Formula; Space group; Functional; Remark; Excess enthalpy over a mechanical mixture of Fm-3m Ba2SnBiO6 and Fm-3m Sr2SnBiO6 [meV atom⁻¹]
BaSrSnBiO6; F-43m; AM05; doubtful: it includes the strain energy of another functional's geometry; 2.200